Within r2SCAN ΔSCF, tin on the aluminum site in wurtzite AlN (space group P63mc, no. 186) (charge +1, atom: Al with 4 N at 1.87 to 1.91 Å, 3.1 Å from the defect) (remark: such values missed their lab check, which had only other elements) is found to have a core-level Al 2p binding-energy shift (relative to the perfect crystal) of 0.51 eV, an initial-state part of the Al 2p shift (relative to the perfect crystal) of 0.52 eV and a final-state (screening) part of the Al 2p shift (relative to the perfect crystal) of -0.01 eV.
A complex of carbon on the aluminum site and an oxygen vacancy defect in sapphire (Al2O3) (charge +3, atom: Al with 5 O at 1.75 to 1.97 Å, 2.1 Å from the defect) was studied in r2SCAN ΔSCF (remark: such values missed their lab check, which had only other elements), where its core-level Al 2p binding-energy shift (relative to the perfect crystal) equals 1.62 eV, its initial-state part of the Al 2p shift (relative to the perfect crystal) equals 1.56 eV and its final-state (screening) part of the Al 2p shift (relative to the perfect crystal) equals 0.06 eV.